DFT results

formula & symmetry & system & theory & electron affinity (EA) [eV] \\
\hline
CsNiI3 & P63/mmc & (10-11) surface, ending in half a plane of I over CsI, from the bulk band edges & r2SCAN+U+rVV10 & 4.22 \\